{"compound": "(11-20)-oriented delafossite SmCuO2 surface", "system": "terminated by SmCuO2 over SmCuO2", "method": "r2SCAN meta-GGA", "surface energy [J/m²]": 1.1}